We ran r2SCAN meta-GGA on NaLaHfSnO6 (F-43m, cubic) and found that its mean atomic volume is 13 A^3/atom. We ran DFT (PBEsol) on MoSi2-type Au2Al (remark: without LO-TO splitting) and found that its highest-frequency Γ mode without LO–TO splitting is 201 cm-1.